Crystal  Symmetry  Method  Atomic volume [Å^3/atom]
tetragonal HfZrPd  P4/mbm, no. 127  GGA-PBE  20.1